{"compound": "polar Pca2₁ phase of Hf0.5Zr0.5O2 with 12.5 cat.% Sc and 12.5 cat.% Nb", "system": "fully relaxed, one Hf12Zr12Sc4Nb4O64 SQS, uniform switching through the tetragonal P4_2/nmc structure", "method": "DFT (r2SCAN)", "remark": "not checked against measurements", "energy barrier for polarization reversal [meV per formula unit]": 52.0, "energy of the polarization-reversed state with respect to the starting state, for a fixed dopant arrangement [meV per formula unit]": -1.4, "P_s = ΔP/2 along the c axis [μC/cm2]": 52.5}
{"compound": "atomic F adsorbed on hydroxylated β-Ga2O3(010), with 5.8 terminal OH and 5.8 bridging OH per nm²", "system": "adsorbate density 0.73 nm^-2", "method": "ωB97M-V//r2SCAN+rVV10", "remark": "not checked against measurements; a bond of the surface opens", "E_ads (negative for stable adsorption) [eV]": -1.81, "adsorption energy E_ads, with ½ E(F2) as the adsorbate reference [eV]": -0.99}
{"compound": "metal-insulator-metal stack of monoclinic (010) HfO2 with (001) TiN electrodes", "system": "mean line of the regular Ti atoms inside the electrode in a stack", "method": "r2SCAN ΔSCF", "remark": "one small model of the interface; the stack has a lower, rebuilt form", "BE(Ti 2p3/2) from the Fermi level after calibration against a single measured line [eV]": 455.09}
{"compound": "hydroxylated α-cristobalite SiO2(101) with 4.9 single silanols per nm²", "system": "reaction O-H* + SiH2I2 → O-SiH2I* + HI (first ligand exchange), in-plane supercell area 1.63 nm²", "method": "ωB97M-V//r2SCAN+rVV10 with a CCSD(T) cluster correction", "remark": "r2SCAN+rVV10 missed its lab check on barriers", "activation energy from the adsorbed state [eV]": 0.81, "energy of the transition state above the separated reactants [eV]": 0.26, "ΔE‡_rev (adsorbed products) [eV]": 1.00, "energetic span δE, max(E_j − E_i) with state j after state i, desorption included [eV]": 0.81}
{"compound": "gaseous IrF3(NH2)", "system": "name: amidotrifluoroiridium", "method": "PBE0-D3(BJ)//ωB97X-D3(BJ)", "remark": "not checked against measurements", "ionisation energy (vertical) [eV]": 10.35, "vertical first electron affinity [eV]": 2.89, "adiabatic electron affinity (AEA) [eV]": 3.17, "VDE (anion) [eV]": 3.47}
{"compound": "gas-phase dissociative ionization e⁻ + WCp(CO)2(NO) → W(CO)2(NO)⁺ + Cp + 2 e⁻", "method": "B2GP-PLYP-D3(BJ)//ωB97X-D3(BJ)", "remark": "not checked against measurements", "thermodynamic threshold energy at 0 K [eV]": 12.86}
{"compound": "clean GaAs(001)-β2(2×4)", "system": "reaction Zn(CH3)2(g) → ZnCH3* + CH3* (dissociative adsorption) at the two atoms of one dimer (bare As and bare As), outermost-layer dimer, 2.55 nm² slab cell", "method": "transition-state theory on RPBE//r2SCAN+rVV10", "remark": "r2SCAN+rVV10 missed its lab check on barriers; a lower path may exist", "base-10 logarithm of the per-site rate (s⁻¹, per free site) of barrier crossing from the gas at 1 Torr and 400 °C": -11.0, "base-10 logarithm of the per-site rate (s⁻¹, per free site) of barrier crossing from the gas at 1 Torr and 550 °C": -8.5, "base-10 logarithm of the per-site rate (s⁻¹, per free site) of barrier crossing from the gas at 1 Torr and 700 °C": -6.8}
{"compound": "monoclinic hafnium dioxide", "space_group": "No. 14", "system": "Si(Hf)-V(O) pair, charge 0, on the O site with 3 Hf at 2.04 to 2.14 Å, atom: O with 1 Si at 1.70 Å and 2 Hf at 2.11 to 2.20 Å, 1.7 Å from the defect", "method": "PBEsol ΔSCF on r2SCAN geometries", "remark": "such values missed their lab check", "O 1s BE shift referenced to the same crystallographic site in the pristine host [eV]": 0.48, "O 1s binding energy minus its site-averaged value in the defect-free lattice [eV]": 0.25}
{"compound": "rock-salt TiC(001) / bcc Mo(110) junction", "system": "bottom-to-top order, 5:7 surface-cell match, maximum strain 1.5%, 9° twist between close-packed rows of successive crystals", "method": "PBEsol + Landauer transport", "remark": "the same calculation in r2SCAN missed its lab check on sharp joins of pure metals; an idealized interface", "areal resistance [fΩ m²]": 6.29, "average reflection probability for electrons incident from the lower TiC [%]": 59.5, "average probability that an electron coming from the upper Mo is reflected [%]": 90.3, "area-normalised Landauer conductance, G/A [×10¹⁵ S/m²]": 0.1191}
{"compound": "Mn(CO)5Cl in the solid state", "system": "crystalline molecular solid, Pnma symmetry, primitive-cell Z = 4", "method": "rev-vdW-DF2", "average Mn–Cl bond length [Å]": 2.389, "average Mn–C bond length [Å]": 1.845, "shortest intermolecular d(O···C) [Å]": 3.10, "shortest intermolecular d(Cl···C) [Å]": 3.51, "minimum intermolecular O–O distance [Å]": 3.03, "shortest intermolecular d(Mn···Cl) [Å]": 4.19}
{"compound": "non-crystalline In-Ga oxide of metal composition In:Ga = 3:1", "system": "In atom (bonded to 6 O; 2.57 Å from the defect) at an O vacancy holding two H (charge +2; as one H on metal and a hydroxyl; the missing O was bonded to 3 In; nearest metals In at 1.8 Å, In at 2.2 Å, In at 2.3 Å, In at 3.7 Å and In at 3.7 Å)", "method": "LAK on r2SCAN geometries", "remark": "such values missed their lab check, which had only other elements; a learned potential made the glass", "C_Q(¹¹⁵In) [MHz]": 195}
{"compound": "single adsorbed phosphorus atom on bare (0001)-oriented theta-TaN terminated by its tantalum plane", "method": "r2SCAN+rVV10", "remark": "not checked against measurements; the program warned about an electronic state; the slab's magnetism may be an artefact", "adsorption energy referenced to the isolated gas-phase atom (negative if bound) [eV]": -6.235}
{"compound": "potassium–chromium neutral-atom pair in isolation", "system": "head-on impact, CM-frame energies, lowest electronic state obtained", "method": "scalar-relativistic CCSD(T)", "remark": "not checked against measurements; less sure, as one determinant describes the pair poorly", "r_min at 1 eV [Å]": 2.134, "r_min at 3 eV [Å]": 1.863}
{"compound": "clean TiN(100) slab", "system": "surface Ti atom (bonded to 5 N, and to I of the adsorbate; level with the adsorbate-free surface's top heavy atom; one of 2 alike) beside intact adsorbed SiH2I2, 0.86 nm⁻² coverage", "method": "RPBE ΔSCF on r2SCAN+rVV10 geometries", "remark": "its lab check passed, but had no case like this; partly dissociated, with a bond stretched by over 18%; its calibration, in a metal, may not carry over", "Ti 2p3/2 core-electron binding energy (CEBE) from E_F on a scale anchored to one measured line [eV]": 454.96}
{"compound": "Ru (0001), bare", "system": "reaction Hf(NO3)4 → HfN4O12* (with its ring open) at a full inhibitor layer of (dimethylamino)trimethylsilane (bound by SiMe3(NMe2) → SiC5H14N* + ½ H2; 1.9 per nm²), less one molecule per cell,, 1.57 nm² slab cell, gas phase at 10 Pa", "method": "transition-state theory on optB88-vdW//r2SCAN+rVV10", "remark": "not checked against measurements; an upper limit; other bonds change too; with estimated vibrations", "common logarithm of the net per-site reaction rate in s⁻¹ at 150 °C, competition from other reactions ignored": 4.1, "common logarithm of the net per-site reaction rate in s⁻¹ at 250 °C, competition from other reactions ignored": 4.0, "common logarithm of the net per-site reaction rate in s⁻¹ at 350 °C, competition from other reactions ignored": 4.0}
{"compound": "W", "space_group": "Im-3m", "system": "in tension along [111], other stresses relaxed", "method": "DFT (r2SCAN)", "ε_trans (⊥ load, ⊥ [1-10]) at ε_axial = +15% [%]": -3.9, "ε_trans (⊥ load, ⊥ [1-10]) at ε_axial = +17.5% [%]": -4.4, "ε_trans (⊥ load, ⊥ [1-10]) at ε_axial = +20% [%]": -4.9, "ε_trans (⊥ load, ⊥ [1-10]) at ε_axial = +22.5% [%]": -5.3, "ε_trans (⊥ load, ⊥ [1-10]) at ε_axial = +25% [%]": -5.8, "ε_trans (⊥ load, ⊥ [1-10]) at ε_axial = +27.5% [%]": -6.4}
{"compound": "interstitial N at the coincidence interface of Pnma NiSi(010) with Ta-terminated WC-type TaN(0001)", "system": "area per solute 1.42 nm², supercell with 5:19 surface cells, rotation angle 7.4°, in-plane strains in TaN of 3.5% and -3%", "method": "DFT-PBEsol", "remark": "the same calculation in r2SCAN missed its lab check; an idealized interface, with no sites tried inside the TaN; the conductor would break within itself first", "free-surface minus interface segregation energy per solute atom (Rice-Wang, negative = embrittling), with the solute on the TaN fracture surface [eV]": -1.75}
{"compound": "amorphous-phase InGaZnO4", "system": "O atom (bonded to 2 In, 1 Ga and 1 Zn; 2.91 Å from the defect) at an O vacancy (charge +2; the missing O was bonded to 1 In and 2 Zn; nearest metals In at 2.2 Å, Zn at 2.4 Å, Zn at 2.5 Å, Ga at 2.7 Å and Ga at 2.8 Å)", "method": "DFT (r2SCAN)", "remark": "such values missed their lab check; a learned potential made the glass", "¹⁷O quadrupolar coupling constant C_Q [MHz]": -1.61, "EFG asymmetry parameter η": 0.54}
{"compound": "vapor-phase Ir(CO)(NO) splitting into neutral Ir(NO) and CO fragments", "method": "r2SCAN-D4//ωB97X-D3(BJ)", "remark": "not checked against measurements", "bond strength (BDE, 0 K) [eV]": 2.98}
{"compound": "bare Mo(110)", "system": "3-hexyne adsorbed, 1.12 nm² cell", "method": "r2SCAN+rVV10", "adsorption-induced change in cell dipole moment, positive with the positive end outward [e Å]": 0.49, "work function change ΔΦ on adsorption [eV]": -0.81, "ΔZPE for adsorption [eV]": -0.03, "harmonic entropy change of adsorption, ΔS_ads(250 °C, 1 bar) [J/(mol K)]": -205}
{"compound": "wurtzite Ga0.75Sc0.25N with Gd on 12.5% of the cation sites", "system": "stress-free, one quasi-random Ga30Sc12Gd6N48 cell, lowest unconstrained path found for polarization reversal in 48 formula units", "method": "DFT (r2SCAN)", "remark": "not checked against measurements", "energy barrier for polarization reversal [meV per formula unit]": 65.3}
{"compound": "orthorhombic PdBa2", "space_group": "No. 62", "system": "geometry optimized at the r²SCAN level, axis convention b < a < c", "method": "DFT (r2SCAN)", "mean Fermi velocity v_F [×10⁵ m/s]": 3.24}
{"compound": "a-InGaZnO (In:Ga:Zn = 2:2:1)", "system": "O atom (bonded to 2 In, 1 Ga and 1 Zn; 3.80 Å from the defect) at interstitial H (charge -1; as a hydroxyl; nearest metals Zn at 2.6 Å, In at 2.7 Å, In at 2.8 Å, In at 3.0 Å and Ga at 3.2 Å)", "method": "DFT (r2SCAN)", "remark": "such values missed their lab check; a learned potential made the glass; metals trap two of the electrons, and in HSE06 such forms are almost never as stable as charge +1; includes a lasting rearrangement of the glass", "¹⁷O quadrupolar coupling constant C_Q [MHz]": 2.42, "EFG asymmetry parameter η": 0.60}
{"compound": "H/Si(001)-(2×1) with ε∥ = −1.5%", "system": "reaction Si3H8(g) + H* → SiH3* + Si2H6(g) (exchange with a surface group; the molecule's Si atom gives one of its own H atoms to the leaving group, and takes the surface's) at a surface Si atom, in-plane supercell area 2.29 nm²", "method": "transition-state theory on ωB97M-V//r2SCAN+rVV10", "remark": "not checked against measurements; a higher saddle may lie on the way", "base-10 logarithm of the per-site rate (s⁻¹, per free site) of barrier crossing from the gas at 1 Torr and 400 °C": -9.9, "base-10 logarithm of the per-site rate (s⁻¹, per free site) of barrier crossing from the gas at 1 Torr and 600 °C": -7.2, "base-10 logarithm of the per-site rate (s⁻¹, per free site) of barrier crossing from the gas at 1 Torr and 800 °C": -5.5, "base-10 logarithm of the per-site rate (s⁻¹, per free site) of barrier crossing from the gas at 1 Torr and 1000 °C": -4.3, "log10 of the rate constant in s⁻¹ from the adsorbed state at 400 °C": -2.0, "log10 of the rate constant in s⁻¹ from the adsorbed state at 600 °C": 1.5}